At the rev-vdW-DF2//r²SCAN+rVV10 level, tricarbonyl(trimethylenemethane)ruthenium adsorbed on a full inhibitor layer of benzoic acid (bound by PhCOOH + OH* → C7H5O2* + H2O; 3.4 per nm²), less one molecule per cell, on amorphous SiO2 film surface with an areal OH density of 4.1/nm² (surface cell area 1.45 nm²) (remark: not checked against measurements; one patch of a glass that a learned potential made; the slab has a lower form) shows a molecular ΔE_ads (negative for binding) of -0.76 eV.